DFT results

## a single Ir adatom on Ir(111) with Mn in a quarter of its top layer
PBEsol results
remark: the added element's arrangement is assumed
distance to the nearest Ir atom (at its lowest site): 2.44 Å
height above the clean surface's outermost atom (at its lowest site): 1.79 Å
Bader charge (at its lowest site): -0.12 e
magnitude of its Hirshfeld spin moment (at its lowest site): 0.52 μB